DFT results

Compound, Symmetry, Case, Theory, Remark, Isotropic hf interaction constant a of ⁶⁹Ga [MHz], Anisotropic part (A∥ − a_iso)/2 of the ⁶⁹Ga hyperfine interaction [MHz]
wurtzite gallium nitride, "P6₃mc, No. 186", "Mg_Ga, charge 0, spin 1/2, about C1 symmetry, nucleus: Ga with 4 N at 1.91 to 1.96 Å, 1.91 Å from the atom with the most spin, mean of 2 alike, the higher in isotropic coupling's size of 2 such", HSE06, may not be the lowest state of this charge; the cell is far too small for this state; the isotropic part lacks core polarization, -36.6, 1.40